GGA-PBEsol run on Ir1 La2 Pd1 (space group P21/m) finished: calculated band gap = 0.00 eV
HSE run on Ti2NbGe6, (001) film, about 14 Å thick ({0001} on the underlying hexagonal axes), with Hf for the outermost Ti finished: calculated band gap = 0.00 eV
DFT-LDA run on CsCl-type LaTl (110) surface (space group Pm-3m), film thickness 8.3 Å finished: calculated band gap = 0.00 eV
r²SCAN+rVV10 run on Pb1 Sn1 Ti6 (space group Amm2) finished: calculated band gap = 0.00 eV